amorphous InGaZnO4 of low density (5.53 g/cm³), O atom (neighbours Ga at 1.91 Å (which has 4 O), Zn at 1.98 Å (4 O), Zn at 2.06 Å (4 O), In at 2.27 Å (5 O); 2.33 Å from the defect) at an O vacancy (charge +2; the missing O was bonded to 1 Ga and 2 Zn; nearest metals Zn at 2.2 Å, Ga at 2.3 Å, Zn at 2.5 Å, Zn at 3.1 Å and Ga at 3.7 Å) by LAK on r2SCAN geometries (remark: such values missed their lab check; a learned potential made the glass; the sign means little, as η is near 1) -> ¹⁷O NMR quadrupolar coupling parameter C_Q -1.59 MHz, EFG tensor asymmetry 0.96
amorphous Ga2O3, O atom (bonded to 3 Ga; to 2 Ga without the defect; 2.49 Å from the defect) at interstitial H (charge -1; as H on metal; nearest metals Ga at 1.6 Å, Ga at 2.3 Å, Ga at 2.6 Å, Ga at 2.7 Å and Ga at 3.1 Å) by LAK on r2SCAN geometries (remark: such values missed their lab check; a learned potential made the glass; usually not the lowest form at this charge; includes a lasting rearrangement of the glass; the sign means little, as η is near 1) -> ¹⁷O NMR quadrupolar coupling parameter C_Q 5.00 MHz
amorphous indium gallium zinc oxide with an atomic ratio of In:Ga:Zn = 2:1:1, O atom (bonded to 2 In and 1 Ga at 1.86 to 2.13 Å), defect-free, quenched sample 5 by r²SCAN (remark: such values missed their lab check; a learned potential made the glass) -> ¹⁷O NMR quadrupolar coupling parameter C_Q 5.22 MHz, EFG tensor asymmetry 0.67
a-InGaO (In:Ga = 1:2), O atom (bonded to 3 In and 1 Ga; 2.87 Å from the defect) at interstitial H (charge -1; as H on metal; nearest metals In at 1.8 Å, Ga at 1.9 Å, Ga at 3.2 Å, In at 3.3 Å and Ga at 3.7 Å) by LAK on r2SCAN geometries (remark: such values missed their lab check; a learned potential made the glass; usually not the lowest form at this charge) -> ¹⁷O NMR quadrupolar coupling parameter C_Q -2.54 MHz
a-InGaO (In:Ga = 1:1), O atom (bonded to 2 In and 1 Ga; 2.94 Å from the defect) at interstitial H (charge -1; as H on metal; nearest metals Ga at 1.6 Å, Ga at 2.5 Å, Ga at 2.5 Å, In at 2.9 Å and Ga at 3.2 Å) by r²SCAN (remark: such values missed their lab check; a learned potential made the glass; usually not the lowest form at this charge) -> ¹⁷O NMR quadrupolar coupling parameter C_Q 4.97 MHz, EFG tensor asymmetry 0.58
amorphous In-Ga-Zn oxide (In:Ga:Zn = 1:1:4), O atom (bonded to 4 Zn; 3.90 Å from the defect) at interstitial H (charge +1; as a hydroxyl; nearest metals Zn at 2.3 Å, Zn at 2.4 Å, Zn at 2.5 Å, Zn at 2.6 Å and In at 2.7 Å) by r²SCAN (remark: such values missed their lab check; a learned potential made the glass) -> ¹⁷O NMR quadrupolar coupling parameter C_Q 1.15 MHz, EFG tensor asymmetry 0.56
amorphous indium gallium zinc oxide with an atomic ratio of In:Ga:Zn = 1:2:1, O atom (bonded to 1 In and 2 Ga at 1.86 to 2.19 Å), defect-free, quenched sample 1 by r²SCAN (remark: such values missed their lab check; a learned potential made the glass) -> ¹⁷O NMR quadrupolar coupling parameter C_Q 4.78 MHz, EFG tensor asymmetry 0.54